DFT results

[r2SCAN shifted to the HSE06 gap] La2 O5 Sr2 (Cmce): refractive index for 589 nm light polarised parallel to the a-axis = 2.01, RI at 589 nm (along b) = 2.05, c-axis refractive index at 589 nm = 2.04
[DFT (r2SCAN)] Pd2 Pt2 Sn1 (C2/m): unscreened plasma frequency = 5.50 eV, Fermi velocity v_F (rms) = 5.80 ×10⁵ m/s, ρ_0 × λ = 10.4 ×10⁻¹⁶ Ω m², smallest intraband plasma frequency = 5.25 eV, largest principal value of ω_p = 5.78 eV, resistivity × MFP along the best axis = 9.55 ×10⁻¹⁶ Ω m²